## reaction Ni(Me-amd)2* → Ni(CH3NC(CH3)NCH2)(Me-amd)* + H* on Al/Ni-terminated NiAl(110) precovered with 12.2 Al per nm², 1.64 nm² cell, Me-amd: N,N'-dimethylacetamidinate
rev-vdW-DF2 results
remark: the surface itself rearranges
C-H distance in the transition state (breaking bond): 1.70 Å
magnitude of the transition state's imaginary frequency (rigid slab): 1050 cm-1
net Bader charge on the adsorbate in the transition state: -3.45 e
zero-point correction to the forward barrier: -0.19 eV

## non-crystalline SiCN hydrogenated to 21 at.% H (cell formula Si46N32C26H28), reaction Si-C + H2 → Si-H + H-C of one molecule with one Si-C bond, at one 2.03 Å bond picked for a low transition state, with the attacked Si bonded to 2 N and 2 C, and the leaving C to 4 Si at angles of 112°, 121° and 131° to the bond, at the transition state
r²SCAN+rVV10 results
remark: the glass is a bond-switching model; other bonds change too
imaginary wavenumber with the rest of the glass held still: 1260 cm-1
distance from the attacked Si to the leaving C: 2.35 Å
distance from the attacked Si to the molecule's attacking H: 1.74 Å
distance from the molecule's attacking H to the transferred H: 0.99 Å
distance from the leaving C to the transferred H: 1.50 Å